Q: What does DD-r2SCANH give for C28H20N2O2S2 (space group P21/c) (at 1.5 GPa)?
A: The theoretical E_g^dir is 2.626 eV.

Q: What does PET-OMAD-S (machine-learned potential) give for the lithium cadmium gallium telluride LiCd2GaTe4 (space group I-42m)?
A: The ΔE_f is -0.5 eV/atom.

Task: estimate the LDA result for the lead cadmium tin selenide PbCdSn2Se4 (space group Imma).
Answer: theoretical energy band gap 0.0 eV

Task: estimate the r2SCAN+rVV10 result for the iron niobium sulfide FeNb2S6 (space group Cc).
Answer: density of states within about 0.4 eV of the Fermi energy 0.279 states/eV per atom, spin polarisation near the Fermi level 5.49 %, maximum atom-resolved spin moment 1.577 μ_B and total energy minus that of the Cm configuration in which 67% of pairs are unlike 28.14 meV/atom

Q: What does r²SCAN give for intermetallic UIr2 (space group Fd-3m)?
A: The magnetic moment per atom is 0.7 μB per atom.

Task: estimate the PET-MAD-S 1.6 (machine-learned potential) result for intermetallic MgY3Ga2 (space group P4/mmm).
Answer: frequency of the lowest Γ-point optical mode (negative values denote imaginary frequencies) 72.25 cm⁻¹

Q: What does PBEsol+DMFT give for intermetallic IrNi3 (space group C2/m)?
A: The theoretical energy band gap is 0.0 eV.

Q: What does PBEsol give for intermetallic Sc3Ag2In (space group P4/mmm) (in the unit cell of Sc3Zn2In)?
A: The density of states within about 0.2 eV of the Fermi energy is 0.865 states/eV per atom, the isotropic shear modulus μ (Hill approximation) is 37.31 GPa, the VRH-averaged elastic modulus E is 100.1 GPa, the elastic stiffness constant C11 is 134.0 GPa, the elastic stiffness constant C12 is 82.02 GPa and the elastic stiffness constant C13 is 98.20 GPa.

Q: What does rMS-RPBEl give for Y2NBi (space group P4/nmm)?
A: The density of states within about 0.2 eV of the Fermi energy is 0.087 states/eV per atom.

Task: estimate the rVV10 result for the nickel antimonide Ni3Sb (space group I4/mmm).
Answer: density of states within about 0.2 eV of the Fermi energy 0.739 states/eV per atom and Fermi-surface average of v_F 3.995 10⁵ m/s

Task: estimate the PBEsol result for orthorhombic NiGe (space group Pnma) (+1.2% shear strain between [100] and [001]).
Answer: density of states within about 0.2 eV of the Fermi energy 0.300 states/eV per atom, E_strain 0.681 meV/atom and σ_shear 1.381 GPa

Q: What does PBEsol give for Cs2CaClI3 (space group Immm) (remark: doubtful)?
A: The direction-averaged hole mass m_h (harmonic mean) is 1.414 m0.

Q: What does HSE06+D3(BJ) give for C4F6 (space group R-3m) (remark: doubtful)?
A: The effective mass of electrons is 4.27 m0.

Task: estimate the CAM-B3LYP result for C5H3ClN2O2 (space group P1).
Answer: theoretical E_g^dir 6.853 eV

Q: What does r²SCAN give for the strontium tantalum oxide SrTa2O6 (space group P4/mmm)?
A: The median of the optical transition energies is 7.194 eV.

Task: estimate the optB86b-vdW+SOC result for intermetallic MnFe2Al (space group P4/mmm).
Answer: density of states within about 0.2 eV of the Fermi energy 0.877 states/eV per atom, maximum atom-resolved spin moment 2.106 μ_B and maximum absolute local orbital moment 0.054 μ_B

Q: What does r²SCAN give for the tungsten vanadium oxide WV3O8 (space group Cmmm) (+2% (001) biaxial strain)?
A: The longest center-to-vertex distance in the W coordination polyhedron is 1.960 Å and the strain along the (001) plane normal is -1.373 %.

Q: What does SG4 give for the rubidium yttrium thallium selenide RbY2TlSe4 (space group P-6m2) (+1% (11-20) biaxial strain)?
A: The theoretical energy band gap is 1.5 eV.

Task: estimate the r2SCAN-L result for Rb5AgO2Te (space group P4/mmm).
Answer: volume 34 Å³/atom

Task: estimate the HSEsol result for the chromium indium phosphide Cr6InP (space group Pm-3).
Answer: bulk modulus 203 GPa

Task: estimate the MS-PBEl result for Nb2Co2SiGe (space group P-4m2) (uniaxially strained by -2.4% along [001]).
Answer: direction-averaged hole mass m_h (harmonic mean) 0.597 m0, E_strain 8.633 meV/atom and σ_uniaxial (tensile > 0) -7.341 GPa

Q: What does HSE06 give for Na3LuCl6 (space group R3)?
A: The theoretical energy band gap is 6.8 eV.

Q: What does PBEsol give for the hafnium iron antimonide HfFeSb (space group P63mc)?
A: The magnetic moment per atom is 0.3 μB per atom.

Task: estimate the EAM (force field) result for intermetallic Ni7Mg (space group Fm-3m) (-1% (001) biaxial strain).
Answer: volume 13 Å³/atom

Task: estimate the HSE06 result for MgCd5S5Se (space group P3m1) (remark: doubtful: it includes the strain energy of another functional's geometry).
Answer: ΔE_f -0.9 eV/atom

Task: estimate the r²SCAN result for intermetallic Ru2AgCu4 (space group R3m) (+1.5% (0001) biaxial strain).
Answer: lattice parameter along the a axis 2.682 Å, lattice parameter c 44.94 Å, density 10.04 g/cm3, ⟨d_NN⟩ 2.568 Å, shortest Ru nearest-neighbour distance 2.607 Å and longest center-to-vertex distance in the Ru coordination polyhedron 2.886 Å

Task: estimate the MS0 result for TaPt3S3Se5 (space group P3m1).
Answer: density of states within about 0.4 eV of the Fermi energy 0.315 states/eV per atom

Q: What does r²SCAN give for intermetallic Pt2AgIn4 (space group R-3m)?
A: The density is 10.31 g/cm3, the ⟨d_NN⟩ is 2.745 Å, the lattice parameter along the a axis is 4.344 Å, the lattice parameter c is 28.31 Å and the avg. NN distance at the Pt site (8 neighbors) is 2.762 Å.

Q: What does DD-RSH-CAM give for C6H2B2Cl2O4 (space group P-1)?
A: The theoretical E_g^dir is 6.409 eV.

Task: estimate the r²SCAN result for the mercury oxide HgO (space group Pm-3m).
Answer: density of states within about 0.2 eV of the Fermi energy 0.462 states/eV per atom and Fermi-surface average of v_F 1.768 10⁵ m/s

Q: What does HSE06 give for the potassium thallium iodide KTlI2 (space group R-3m) (at 4 GPa)?
A: The lattice parameter along the a axis is 4.680 Å, the lattice parameter c is 23.61 Å, the density is 5.530 g/cm3, the ⟨d_NN⟩ is 3.334 Å, the shortest K nearest-neighbour distance is 3.325 Å and the longest center-to-vertex distance in the K coordination polyhedron is 3.325 Å.

Q: What does SevenNet-l3i5 (machine-learned potential) give for L12 Ni3Pt (space group Pm-3m)?
A: The volume is 12 Å³/atom.